- beta-Si3N4 in P63/m, interstitial Au, net spin 1 μB at charge -2 and 0 μB at charge -3: DD-r²SCAN (remark: one charge is never the lowest (negative U); such values missed their lab check) relaxation energy in charge state -2, from the equilibrium geometry of charge state -3 1.10 eV, Huang–Rhys factor in charge state -2, starting from the geometry of charge state -3 17, effective phonon energy at charge -2, -2/-3 configuration coordinate 60 meV, relaxation energy in charge state -3, from the equilibrium geometry of charge state -2 1.17 eV, Huang–Rhys factor in charge state -3, starting from the geometry of charge state -2 16, effective phonon energy at charge -3, -2/-3 configuration coordinate 69 meV
- quartz (SiO₂) in P3₂21, As at the Si position paired with H at an interstitial site, total magnetization (μB): 1 for q = +1, 0 for q = 0, metastable minimum for q = 0: HISS (remark: one charge is never the lowest (negative U); such values missed their lab check) relaxation energy in charge state +1, from the equilibrium geometry of charge state 0 1.68 eV, Huang–Rhys factor in charge state +1, starting from the geometry of charge state 0 56, effective phonon energy at charge +1, +1/0 configuration coordinate 25 meV, relaxation energy in charge state 0, from the equilibrium geometry of charge state +1 2.04 eV, Huang–Rhys factor in charge state 0, starting from the geometry of charge state +1 74, effective phonon energy at charge 0, +1/0 configuration coordinate 24 meV
- HfO2 in Pca21, interstitial H, net spin 0 μB at charge +1 and 1 μB at charge 0: HSE06 hybrid DFT (remark: one charge is never the lowest (negative U); from an extrapolated curve; such values missed their lab check) relaxation energy in charge state 0, from the equilibrium geometry of charge state +1 1.30 eV, Huang–Rhys factor in charge state 0, starting from the geometry of charge state +1 30
- diamond-cubic Ge, substitutional Sb atom paired with a single vacancy, net magnetization 1 μB (q = 0), 2 μB (q = -1): HISS (remark: the spin is unsure; such values missed their lab check) relaxation energy in charge state 0, from the equilibrium geometry of charge state -1 0.09 eV, Huang–Rhys factor in charge state 0, starting from the geometry of charge state -1 12, effective phonon energy at charge 0, 0/-1 configuration coordinate 8 meV, relaxation energy in charge state -1, from the equilibrium geometry of charge state 0 0.12 eV, Huang–Rhys factor in charge state -1, starting from the geometry of charge state 0 15, effective phonon energy at charge -1, 0/-1 configuration coordinate 8 meV
- wurtzite GaN in P6₃mc, Ga antisite on the N site, net magnetization 2 μB (q = 0), 1 μB (q = -1): DD-r²SCAN (remark: such values missed their lab check) relaxation energy in charge state 0, from the equilibrium geometry of charge state -1 0.55 eV, Huang–Rhys factor in charge state 0, starting from the geometry of charge state -1 14, effective phonon energy at charge 0, 0/-1 configuration coordinate 33 meV, relaxation energy in charge state -1, from the equilibrium geometry of charge state 0 0.54 eV, Huang–Rhys factor in charge state -1, starting from the geometry of charge state 0 14, effective phonon energy at charge -1, 0/-1 configuration coordinate 33 meV
- diamond cubic Si, substitutional Sn atom paired with interstitial Si, net magnetization 0 μB (q = +2), 1 μB (q = +1): r2SCAN meta-GGA (remark: one charge is never the lowest (negative U); such values missed their lab check) relaxation energy in charge state +2, from the equilibrium geometry of charge state +1 0.28 eV, Huang–Rhys factor in charge state +2, starting from the geometry of charge state +1 14, effective phonon energy at charge +2, +2/+1 configuration coordinate 20 meV, effective phonon energy at charge +1, +2/+1 configuration coordinate 17 meV
- zinc-blende GaAs in F4̄3m, vacant As site, net magnetization 0 μB (q = +1), 1 μB (q = 0): DD-r²SCAN (remark: one charge is never the lowest (negative U); such values missed their lab check) relaxation energy in charge state +1, from the equilibrium geometry of charge state 0 0.39 eV, Huang–Rhys factor in charge state +1, starting from the geometry of charge state 0 32, effective phonon energy at charge +1, +1/0 configuration coordinate 12 meV, relaxation energy in charge state 0, from the equilibrium geometry of charge state +1 0.48 eV, Huang–Rhys factor in charge state 0, starting from the geometry of charge state +1 38, effective phonon energy at charge 0, +1/0 configuration coordinate 13 meV
- m-ZrO₂, F at an interstitial site, total magnetization (μB): 2 for q = +1, 1 for q = 0, metastable minimum for q = +1: DD-r²SCAN (remark: the same atoms are lower as another defect; such values missed their lab check) relaxation energy in charge state +1, from the equilibrium geometry of charge state 0 0.71 eV, Huang–Rhys factor in charge state +1, starting from the geometry of charge state 0 16, effective phonon energy at charge +1, +1/0 configuration coordinate 34 meV, relaxation energy in charge state 0, from the equilibrium geometry of charge state +1 1.30 eV, Huang–Rhys factor in charge state 0, starting from the geometry of charge state +1 30, effective phonon energy at charge 0, +1/0 configuration coordinate 38 meV
- beta-Ga2O3 in C2/m, Mn on Ga's site, on the Ga site with 6 O neighbours at a mean 2.00 Å, net spin 4 μB at charge 0 and 5 μB at charge -1: HISS (remark: such values missed their lab check) relaxation energy in charge state 0, from the equilibrium geometry of charge state -1 1.55 eV, Huang–Rhys factor in charge state 0, starting from the geometry of charge state -1 29, effective phonon energy at charge 0, 0/-1 configuration coordinate 49 meV, relaxation energy in charge state -1, from the equilibrium geometry of charge state 0 1.62 eV, Huang–Rhys factor in charge state -1, starting from the geometry of charge state 0 35, effective phonon energy at charge -1, 0/-1 configuration coordinate 42 meV
- 4H-SiC in P6₃mc, Ir at an interstitial site, total magnetization (μB): 1 for q = +2, 0 for q = +1, metastable minimum for q = +1: DD-r²SCAN (remark: one charge is never the lowest (negative U); a lower electronic state was found; such values missed their lab check) relaxation energy in charge state +2, from the equilibrium geometry of charge state +1 0.75 eV, Huang–Rhys factor in charge state +2, starting from the geometry of charge state +1 30, effective phonon energy at charge +2, +2/+1 configuration coordinate 22 meV, relaxation energy in charge state +1, from the equilibrium geometry of charge state +2 0.70 eV, Huang–Rhys factor in charge state +1, starting from the geometry of charge state +2 25, effective phonon energy at charge +1, +2/+1 configuration coordinate 25 meV
- sapphire (Al₂O₃), vacant Al site, total magnetization (μB): 2 for q = +1, 3 for q = 0, metastable minimum for q = +1: DD-r²SCAN (remark: may be a broken-symmetry spin state; the spin is unsure; such values missed their lab check) relaxation energy in charge state +1, from the equilibrium geometry of charge state 0 1.56 eV, Huang–Rhys factor in charge state +1, starting from the geometry of charge state 0 23, effective phonon energy at charge +1, +1/0 configuration coordinate 61 meV, relaxation energy in charge state 0, from the equilibrium geometry of charge state +1 1.53 eV, Huang–Rhys factor in charge state 0, starting from the geometry of charge state +1 21, effective phonon energy at charge 0, +1/0 configuration coordinate 65 meV
- InGaZnO4 in P2/m, P on O's site, with its cations ordered, on the O site with 3 In + 1 Zn neighbours at a mean 2.12 Å, net spin 1 μB at charge +6 and 0 μB at charge +5: HISS (remark: it has rearranged away from the named sites; one charge is never the lowest (negative U); an unsure charge correction; such values missed their lab check) relaxation energy in charge state +6, from the equilibrium geometry of charge state +5 1.13 eV, Huang–Rhys factor in charge state +6, starting from the geometry of charge state +5 45, effective phonon energy at charge +6, +6/+5 configuration coordinate 21 meV, relaxation energy in charge state +5, from the equilibrium geometry of charge state +6 1.14 eV, Huang–Rhys factor in charge state +5, starting from the geometry of charge state +6 45, effective phonon energy at charge +5, +6/+5 configuration coordinate 22 meV
- ordered Hf₀.₅Zr₀.₅O₂ in Pc, H at an interstitial site, net magnetization 0 μB (q = +1), 1 μB (q = 0): r2SCAN meta-GGA (remark: one charge is never the lowest (negative U); from an extrapolated curve; such values missed their lab check) relaxation energy in charge state 0, from the equilibrium geometry of charge state +1 1.02 eV, Huang–Rhys factor in charge state 0, starting from the geometry of charge state +1 22
- zinc-blende SiGe in F-43m, B on Ge's site next to a vacancy of Si, an ordered alloy, net spin 0 μB at charge +1 and 1 μB at charge 0: HISS (remark: such values missed their lab check) relaxation energy in charge state +1, from the equilibrium geometry of charge state 0 0.17 eV, Huang–Rhys factor in charge state +1, starting from the geometry of charge state 0 17, effective phonon energy at charge +1, +1/0 configuration coordinate 10 meV, relaxation energy in charge state 0, from the equilibrium geometry of charge state +1 0.08 eV, Huang–Rhys factor in charge state 0, starting from the geometry of charge state +1 8.6, effective phonon energy at charge 0, +1/0 configuration coordinate 10 meV
- zircon-type HfSiO₄, P at the Si position, net magnetization 0 μB (q = +1), 1 μB (q = 0): HISS (remark: one charge is never the lowest (negative U); from an extrapolated curve; such values missed their lab check) relaxation energy in charge state 0, from the equilibrium geometry of charge state +1 3.39 eV, Huang–Rhys factor in charge state 0, starting from the geometry of charge state +1 67
- cubic In₂O₃, interstitial O, net magnetization 1 μB (q = -1), 0 μB (q = -2): r2SCAN meta-GGA (remark: one charge is never the lowest (negative U); such values missed their lab check) relaxation energy in charge state -1, from the equilibrium geometry of charge state -2 0.77 eV, Huang–Rhys factor in charge state -1, starting from the geometry of charge state -2 26, effective phonon energy at charge -1, -1/-2 configuration coordinate 25 meV, relaxation energy in charge state -2, from the equilibrium geometry of charge state -1 1.18 eV, Huang–Rhys factor in charge state -2, starting from the geometry of charge state -1 35, effective phonon energy at charge -2, -1/-2 configuration coordinate 30 meV